* Rh(acac)3 on Rh(211), acac: acetylacetonate: rev-vdW-DF2 shortest adsorbate-to-substrate C–Rh bond distance 2.15 Å, shortest adsorbate-to-substrate O–Rh bond distance 2.08 Å, d_max(C-C) within the adsorbate 1.51 Å, maximum Rh-O bond length within the adsorbate 2.03 Å, maximum C-O bond length within the adsorbate 1.38 Å